Calculations on copper atoms randomly occupying ruthenium lattice sites in RuAl [Pm-3m] (11.8 defects per 100 lattice sites, i.e. 24% of the Ru sublattice) with DFT (PBEsol) yield a typical d_NN(Cu–Cu) of 3.07 Å, a typical separation of Cu from its nearest Ru neighbour of 2.87 Å, a typical separation of Cu from its nearest Al neighbour of 2.57 Å, a typical d_NN(Ru–Ru) of 2.97 Å, a typical separation of Ru from its nearest Al neighbour of 2.52 Å and a typical d_NN(Al–Al) of 2.88 Å.
With DFT (PBEsol), we obtain for randomly placed Al atoms on Cu sites in CuAl2 [I4/mcm] (2.9 per 100 lattice sites, or 9% of the Cu sites) a typical d_NN(Cu–Cu) of 2.42 Å, a typical separation of Cu from its nearest Al neighbour of 2.51 Å and a typical d_NN(Al–Al) of 2.70 Å.